Calculated properties

## w-aluminum nitride, point defect V_N, charge -2, spin 1/2, about Cs symmetry, nucleus: Al with 3 N at 2.02 to 2.04 Å, with the most spin
r²SCAN on HSE06 geometries results
quadrupole coupling constant C_Q(²⁷Al): 1.87 MHz
net unpaired spin inside the atomic Voronoi polyhedron: 0.219 electrons

## alpha-alumina, C_O-N_O, charge +2, spin 1/2, about C1 symmetry, nucleus: Al with 5 O at 1.86 to 2.00 Å and 1 N at 1.96 Å, 2.86 Å from the atom with the most spin
r²SCAN on HSE06 geometries results
remark: the sign means little, as η is near 1
quadrupole coupling constant C_Q(²⁷Al): -2.85 MHz